First-principles data

According to the study of a defect (r2SCAN, against HSE06's band edges), the point defect Tl_Pb in Pb2MoO5 (dilead molybdate) (#12) has a defect formation energy at mid-gap under the most favorable growth conditions of 0.29 eV.
At the r2SCAN level, P2Rh2Sr (#139) shows a total magnetic moment per atom of 0.00 μB/atom.
At the r2SCAN level, C7HeY3Zr5 (#47) shows an atomic volume of 14.3 Å³ per atom.
According to PBE, BaSb4Sc6 (#139) has a heat of formation of -0.76 eV atom⁻¹.